Simulation summary

incoming H atom adsorbed on Ir(211) with 8.2 CH₃ per nm² already on the surface (1.09 nm² surface supercell) was studied in rev-vdW-DF2, where its shortest bond from adsorbate H to surface Ir equals 1.76 Å.